{"compound": "half-Heusler NbRuSb", "space_group": "F-43m, No. 216", "method": "DFT (r2SCAN)", "computed Kane energy EP of the lowest direct interband transition [eV]": 1.79}
{"compound": "γ-In2Se3", "method": "DFT (r2SCAN)", "computed Kane energy EP of the lowest direct interband transition [eV]": 1.73}
{"compound": "Cs2SnP2 (cesium tin phosphide)", "space_group": "Ibam, No. 72", "system": "gap: HSE06, wavelength: 589, thickness: 500", "method": "DFT (r2SCAN)", "computed Kane energy EP of the lowest direct interband transition [eV]": 0.02}
{"compound": "BiCuP2Se6", "space_group": "R-3, No. 148", "system": "gap: HSE06, wavelength: 589, thickness: 500", "method": "r2SCAN+rVV10", "computed Kane energy EP of the lowest direct interband transition [eV]": 0.00}
{"compound": "ordered GaSb0.5P0.5", "space_group": "P-4m2, No. 115", "system": "gap: HSE06, wavelength: 589, thickness: 500", "method": "DFT (r2SCAN)", "computed Kane energy EP of the lowest direct interband transition [eV]": 3.31}
{"compound": "Ti2SnO6 (titanium tin oxide)", "space_group": "P-31m, No. 162", "system": "gap: HSE06, wavelength: 589, thickness: 500", "method": "DFT (r2SCAN)", "computed Kane energy EP of the lowest direct interband transition [eV]": 0.02}
{"compound": "TiO2-II", "space_group": "Pbcn, No. 60", "system": "gap: HSE06, wavelength: 589, thickness: 500", "method": "DFT (r2SCAN)", "computed Kane energy EP of the lowest direct interband transition [eV]": 0.35}
{"compound": "CuPt-ordered In0.5Ga0.5P", "space_group": "R3m, No. 160", "system": "gap: HSE06, wavelength: 589, thickness: 500", "method": "DFT (r2SCAN)", "computed Kane energy EP of the lowest direct interband transition [eV]": 4.12}